First-principles data

Cs2LiCoF6 in No. 164 | SevenNet-l3i5 (machine-learned potential) | incompressibility 23 GPa